* Rb3VSe4 (I-43m): DFT (r2SCAN) E$_g$ (r2SCAN, no SOC) 1.47 eV